DFT results

DFT (r2SCAN) run on O vacancy holding one H in amorphous In-Zn oxide (In:Zn = 1:1), q = 0, d(H–In) = 1.83 Å, 2.13 Å, d_min(H···O) = 2.83 Å (remark: a learned potential made the glass) finished: Bader charge of the hydrogen atom = -0.43 e